Calculated properties

1. C4MoRuTi2 in P2/m: HSE06 DOS within ~0.2 eV of E_F 0.179 states/eV per atom
2. Hg2Zn3STe4 in R3m, on the lattice of Cd2Zn3STe4: PET-OMAD-S+D3(BJ) (machine-learned potential) minimum optical phonon frequency ω_min at the Γ point (imaginary modes negative) 15.79 1/cm
3. Bi2Se3 in P21/m, -4.5% biaxial strain in the (100) plane: PBEsol (remark: doubtful) static dielectric constant κ 43.5 [measured: unstrained Bi2Se3 (Sb2Te3 type): static permittivity 100 (single crystal, in the basal plane, 298 K, from two-oscillator fit, far-infrared reflectivity)]
4. HfS in I4_1md, -3% (001) biaxial strain, out-of-plane dimension fixed: r2SCAN total energy per atom referenced to zero strain 41.29 meV atom⁻¹, mean in-plane stress (negative in compression) -13.84 GPa
5. Mo3S4Te4Ti in P3m1, -1% uniaxial deformation along [11-20]: rVV10 calculated band gap 0.00 eV
6. N2ScY in Pmmn, -0.75% biaxial strain parallel to (001): r2SCAN total energy per atom referenced to zero strain 2.114 meV atom⁻¹, mean in-plane stress (negative in compression) -3.234 GPa
7. Cd3MgS4 in P-43m: r2SCAN atomic volume 24.7 Å^3/atom
8. Nb2CSb in R-3m: PBEsol (remark: without LO-TO splitting) ω_max(Γ) 651 1/cm
9. Nb2W2CN3 in Pm: PBEsol ρ(300 K) 17.0 μΩ·cm
10. TiIrCu4 in F-43m: r2SCAN-L formation enthalpy -0.17 eV per atom
11. SSiTe in R-3m, -1.5% biaxial strain parallel to (0001): HSE06+D3(BJ) minimum optical phonon frequency ω_min at the Γ point (imaginary modes negative) 30.17 1/cm
12. As2KTa in I-42d, -0.8% biaxial strain parallel to (001): evGW@r2SCAN calculated band gap 1.14 eV
13. As2BaBe2 in I4/mmm, keeping the BaBe2P2 lattice: PBEsol DOS within ~0.2 eV of E_F 0.067 states/eV per atom
14. GeO8SiTi2 in I-4m2, keeping the Hf2SiGeO8 lattice: HSE06 minimum optical phonon frequency ω_min at the Γ point (imaginary modes negative) -123.5 1/cm
15. AlHfSi in P3_212: HSE06 DOS within ~0.2 eV of E_F 0.536 states/eV per atom
16. NbVFe in Imma, on the lattice of NbMnFe: MACE-MPA-0 (machine-learned potential) (remark: without LO-TO splitting) ω_max(Γ) 349 1/cm